InGaZnO4 in the amorphous state, O atom (neighbours Ga at 1.85 Å (which has 4 O), Zn at 1.94 Å (4 O), Ga at 1.95 Å (5 O)), melt-quench model no. 8, without defects, 1 eV smearing, energy calibration from the experimental ZnO peak position
functional: r²SCAN with half a core hole
remark: such values missed their lab check; a learned potential made the glass
photon energy at which the O K-edge absorption cross section first reaches 0.25 Mb: 532.25 eV
O K-edge XAS centroid (528–548 eV): 539.28 eV
energy position of peak 1 of 2 in the O K-edge X-ray absorption near-edge structure: 537.5 eV
energy of the 2nd of 2 peaks in the O K-edge XANES: 539.2 eV